Calculated properties

Task: estimate the B3LYP-D4/C-PCM result for the second transition state in the aqueous cleavage of the Ga-N bond of GaF2(H2O)-NHGa(OH)2(H2O) (a cluster model of GaN) by H3PO4 (3 further explicit waters, etchant at 1 mol/L, a path on which the metal first binds the new group; at this point: Ga-N breaks and 2 H transfers).
Answer: r(Ga–N_leaving) 2.863 Å and imaginary frequency (absolute value) 193 cm-1